DFT results

CuMg2Sc (space group No. 63) by r2SCAN meta-GGA -> ρ 3.33 g/cm^3, cohesive energy Ec 2.94 eV atom⁻¹, DOS at EF 0.671 per eV per atom
Na2CuTe2 (space group Cmce) by r2SCAN+rVV10 -> net spin moment 0.00 μB/atom
Be16Ni7Hf6 (space group No. 225) by r2SCAN meta-GGA -> ρ 8.33 g/cm^3, ΔE vs. competing phases 7 meV/atom, cohesive energy Ec 4.93 eV atom⁻¹, DOS at EF 0.20 per eV per atom
Li2RbP2 (space group No. 139) by the learned potential PET-MAD, at its own relaxed structure and not DFT's -> volume from machine-learning force field relaxation without DFT refinement 20.32 Å3/atom, ΔEf (MLIP-only relaxation) -0.581 eV atom⁻¹, energy above hull after MLIP-only relaxation 109 meV/atom
YbSbO4 (space group No. 65) by HSE06 hybrid DFT -> largest atom-resolved magnetic moment 0.98 Bohr magnetons, net magnetization 0.15 T
CoMn3CaB (space group No. 191) by r2SCAN meta-GGA -> ρ 5.21 g/cm^3, cohesive energy Ec 3.80 eV atom⁻¹, DOS at EF 0.362 per eV per atom
CrTe (space group No. 164) by r2SCAN+rVV10 -> formation energy per atom -0.18 eV atom⁻¹
NbFeSr2O6 (space group No. 12) by r2SCAN meta-GGA -> ρ 5.57 g/cm^3, ΔE vs. competing phases -28 meV/atom, cohesive energy Ec 6.04 eV atom⁻¹